Simulation summary

Ba₂HfTe₄ (Pbam), temperature: 900, bands: hse06, carriers: electrons, doping: 19 / AMSET without the carriers' screening of phonons (r²SCAN's bands fitted to HSE06's, with spin-orbit coupling) / AMSET thermopower at n = 10¹⁹ cm⁻³ and T = 900 K -432 μV K⁻¹ / maximum n-type power factor at 900 K (AMSET) 5.6 μW/(cm K²) / (S²σ)_max along the best-performing axis (n-type, T = 900 K, AMSET) 16.8 μW/(cm K²) / AMSET n-type PF_best/PF_worst at 900 K and the optimal doping for the best axis 229.3 / zT_max (n-type, 900 K, assumed κ_lat) 0.40
W3Be4C5 (P-6m2) / r²SCAN / bandwidth of hyperbolic dispersion 0.00 eV / C*_ab 3 / lightness L* 70 / CIELAB a* 0.00 / colour coordinate b* -3 / α_sol (flat surface) 60 %
Ga₆MoNb (P4/mmm) / GGA-PBEsol / modulus of elasticity in shear 67 GPa / elastic modulus 175 GPa
TlTaO3 (Fd-3m) / HSE / calculated electronic band gap 1.03 eV
AlCsTe₂ (C2/c), temperature: 300 / Boltzmann equation in r²SCAN / average κ_L at 300 K (BTE, r2SCAN) 0.44 W/mK / lattice thermal conductivity along the least conductive direction at 300 K (BTE, r2SCAN) 0.24 W/mK / ratio of maximum to minimum directional lattice thermal conductivity at 300 K from the Boltzmann transport equation with the r2SCAN functional 2.23 / mean phonon Γ/ω (r2SCAN, 300 K) 3.5 % / wave-like tunneling fraction of the lattice thermal conductivity at 300 K calculated with r2SCAN 26 %
Cd₃Mg₇S₈Se₂ (P3m1) / HSE / calculated smallest direct band-gap energy E_g,dir 2.08 eV
(PH4)Cl·3HF (P1) / HSE / calculated smallest direct band-gap energy E_g,dir 7.35 eV
O₁₆Pt₇V (C2/m) / r²SCAN+U / mass density 10.90 g cm⁻³ / energy relative to competing phases -4 meV per atom
BeGeN₂ (P4̄m2), temperature: 300 / r²SCAN / κ_L along the highest-κ direction at 300 K (r2SCAN, BTE) 140.56 W/mK / directionally averaged lattice thermal conductivity κ_l at 300 K for a monoisotopic composition (Peierls–Boltzmann equation, r2SCAN) 160.56 W/mK / 4-phonon to total scattering rate ratio for heat-carrying modes (phonon BTE, r2SCAN, 300 K) 1.6 % / Λ at κ_cum/κ_L = 0.5 (r2SCAN phonon BTE, 300 K) 140.7 nm / lattice thermal conductivity along the a axis at 300 K from the Boltzmann transport equation with r2SCAN 140.56 W/mK / r2SCAN lattice thermal conductivity κ_L in the b direction at 300 K from the phonon Boltzmann equation 140.56 W/mK
Lu3SnSe2 (Immm) / r²SCAN / mean atomic volume 24.6 Å³/atom
BiSc₇Se₁₂ (C2/m) / r²SCAN / modulus of elasticity in shear 34 GPa / elastic modulus 82 GPa
MoSeTe (P3̄m1) / HSE / calculated smallest direct band-gap energy E_g,dir 1.63 eV